Computed values

The reaction O-H* + Hf(NEtMe)4 → O-Hf(NEtMe)3* + HNEtMe (Hf(NEtMe)4 = tetrakis(ethylmethylamido)hafnium) at a full inhibitor layer of ethanol (bound by EtOH + OH* → C2H5O* + H2O; 5.9 per nm²) on a-HfO2 with an OH site density of 6.7 sites/nm² (1.19 nm² cell) was studied in ωB97M-V//r2SCAN+rVV10 (remark: not checked against measurements; a lower path may exist; from a constrained structure, not a true saddle; one patch of a glass that a learned potential made), where its transition-state energy relative to the separated reactants equals 3.98 eV and its transition-state energy difference between the inhibited and uninhibited surfaces (inhibited − uninhibited, each at its best site) equals 6.23 eV.
The reaction ZrCp(NMe2)3 → Zr(C5H5)(NMe2)2* + NMe2* (ZrCp(NMe2)3 = (cyclopentadienyl)tris(dimethylamido)zirconium) at a full inhibitor layer of butanethiol (bound by BuSH → C4H9S* + ½ H2; 6.1 per nm²), less one molecule per cell, on clean (110) facet of W (1.48 nm² cell, gas at 10 Pa) was studied in transition-state theory on rev-vdW-DF2//r2SCAN+rVV10 (remark: not checked against measurements; a surface atom is drawn up, over an unknown barrier; from a constrained structure, not a true saddle; the final products' energy is unknown; the reference layer relaxed to a lower form; with estimated vibrations), where its log10 of the net turnover frequency in s⁻¹ at 150 °C, neglecting competing reactions equals -79.6, its log10 of the net turnover frequency in s⁻¹ at 250 °C, neglecting competing reactions equals -65.7 and its log10 of the net turnover frequency in s⁻¹ at 350 °C, neglecting competing reactions equals -56.2.
Within transition-state theory on optB88-vdW//r2SCAN+rVV10, the reaction [C5H7O2]* + Mo(cht)(CO)3 → [C5H7O2]Mo(cht)(CO)2* + CO (Mo(cht)(CO)3 = tricarbonyl(cycloheptatriene)molybdenum) at a full inhibitor layer of acetylacetone (enol) (bound by Hacac → C5H7O2* + ½ H2; 3.4 per nm²) on TiN (100), bare (1.78 nm² cell, gas at 10 Pa) (remark: not checked against measurements; from a constrained structure, not a true saddle; its electronic state is in doubt; with estimated vibrations) is found to have a log10[k(250 °C)/s⁻¹] for the adsorbed precursor state reacting of -39.9.
The reaction O-[C3H9Si]* + TiBr4 → O-TiBr3* + [C3H9Si]Br at a full inhibitor layer of (dimethylamino)trimethylsilane (bound by SiMe3(NMe2) + H* → SiC3H9* + C2H7N; 2.8 per nm²) on a-SiO2 with an OH site density of 4.1 sites/nm² (1.45 nm² cell, gas at 10 Pa) was studied in transition-state theory on HSE06-D3(BJ)//r2SCAN+rVV10 (remark: not checked against measurements; one patch of a glass that a learned potential made; the slab has a lower form; with estimated vibrations), where its log10 of the net turnover frequency in s⁻¹ at 250 °C, neglecting competing reactions equals -14.4, its log10 of the net turnover frequency in s⁻¹ at 400 °C, neglecting competing reactions equals -11.4 and its log10 of the net turnover frequency in s⁻¹ at 550 °C, neglecting competing reactions equals -9.5.